Calculated properties

According to PBE, a (010)-oriented TiHfN surface [Pmn21] (film thickness 10.4 Å) has a computed bandgap energy of 0.00 eV.
According to r²SCAN+SOC, a (10-10)-oriented TaTiN2 surface [P-3m1] (film thickness 7.6 Å) has a workfunction of 4.13 eV.